First-principles data

LAK on r²SCAN geometries run on amorphous InGaZnO4 of low density (4.75 g/cm³), In atom (with a share of the trapped electrons; neighbours O at 2.11, 2.11 and 2.17 Å; nearest metal Ga at 2.68 Å; 1.59 Å from the defect) at an O vacancy (charge 0; the missing O was bonded to 1 In and 2 Ga; nearest metals In at 1.6 Å, Ga at 1.6 Å, Ga at 2.5 Å, Ga at 3.3 Å and Ga at 3.6 Å) (remark: such values missed their lab check, which had only other elements; a learned potential made the glass; includes a lasting rearrangement of the glass) finished: indium-115 quadrupolar coupling C_Q = -266 MHz, electric field gradient asymmetry parameter = 0.50